Computed values

Lu2Mg2Ga2HfGeO12 [No. 73], ion: Mn2+ by r2SCAN+U, scaled to measurement => Mn²⁺ emission energy (r2SCAN+U) 2.02 eV
InSb, (110) facet by r2SCAN meta-GGA => CH4 adsorption energy ΔE_ads in the molecular state from r2SCAN -0.09 eV